Ti2W7N10 (No. 139) / r2SCAN meta-GGA / cell volume per atom 11.0 Å3/atom
KNa3Ga4Te8 (No. 89) / r²SCAN+rVV10 / cell volume per atom 29.1 Å3/atom